DFT results

HSE06 predicts that CsVCl6 (C2/m) has a shortest distance from V to another atom of 2.224 Å.
LAK gives Cs2PdO2 (Immm) a mean electron effective mass of 1.27 m_e.